According to r2SCAN, La2Y2O5 (R-3m) has a V/N of 15.2 Å3/atom.
According to r2SCAN, MnNb3Se6 (P6322) has a V/N of 21.0 Å3/atom.